r2SCAN meta-GGA run on Mg2CaBa8 in Immm, orthorhombic finished: volume = 53.6 Å^3/atom
r2SCAN meta-GGA run on SnGa6Zn2 in P4/mmm, tetragonal finished: intensity reflection coefficient at 450 nm = 90 %, intensity reflection coefficient at 550 nm = 90 %, intensity reflection coefficient at 633 nm = 89 %, intensity reflection coefficient at 650 nm = 89 %
r2SCAN+rVV10 run on WCu2Te4 in P-42m, tetragonal finished: compression modulus = 25 GPa
r2SCAN meta-GGA run on PtLa2SrO5 in P4/mbm, tetragonal finished: principal EFG component Vzz at the Sr site = -1.82 ×10²¹ V/m², EFG asymmetry (Sr) = 0.00, Sr quadrupolar coupling constant CQ (absolute value) = 13.4 MHz, highest ν_NQR(Sr) = 2.24 MHz, principal EFG component Vzz at the La site = 6.60 ×10²¹ V/m², EFG asymmetry (La) = 0.93
r2SCAN meta-GGA run on Zr2Al3Si2 in C2/m finished: intensity reflection coefficient at 450 nm = 52 %, intensity reflection coefficient at 550 nm = 51 %, intensity reflection coefficient at 633 nm = 52 %, intensity reflection coefficient at 650 nm = 53 %
r2SCAN meta-GGA run on CuFe2Sc6 in Immm, orthorhombic finished: net spin moment = 0.14 μ_B/atom
r2SCAN meta-GGA run on Bi2SnZr6 in P-62m, hexagonal (remark: metallic, and in good metals electrons carry most of the heat) finished: ratio of bulk to shear moduli (K/G) = 2.43, longitudinal sound velocity vL = 4.45 km/s, shear wave velocity = 2.30 km/s, Debye sound velocity vD = 2.57 km/s, Debye temperature TD = 266 K, minimum lattice thermal conductivity κ_min = 0.61 W/mK
HSE06 hybrid DFT run on ordered K0.25Li0.75CaCl3 in Im-3, cubic finished: calculated Eg^dir = 6.91 eV, calculated energy gap including spin-orbit interaction = 6.78 eV